A defect pair of Ca incorporated on the Zr sublattice and the H interstitial in monoclinic zirconium oxide (P2₁/c) (charge 0, spin 1/2, about C1 symmetry, nucleus: Zr with 7 O at 2.05 to 2.32 Å, 2.14 Å from the atom with the most spin) was studied in PBEsol on HSE06 geometries (remark: this charge is never the stable one; the isotropic part is numerically unsure by about 3 MHz; the isotropic part lacks core polarization), where its isotropic ⁹¹Zr hyperfine coupling a equals 7.35 MHz.